Simulation summary

According to HISS, the point defect La_Hf (site 4 of 4) in Hf4TaSe5Te5 (space group P3m1, No. 156) (substitution level 1/12) has a near-Fermi-level density of states (DOS, window half-width ≈ 0.4 eV) of 0.187 states/eV per atom.

At the rVV10 level, the neutral point defect v_S (site 6 of 8) in ZrNb2MoS8 (space group P3m1, No. 156) (36-atom simulation cell) (remark: doubtful: the cells may differ in a second way, such as a distortion that only some of them made, so their differences needn't come from the stated change) shows a near-Fermi-level density of states (DOS, window half-width ≈ 0.4 eV) of 0.537 states/eV per atom and a spin polarization near the Fermi level of 3.68 %.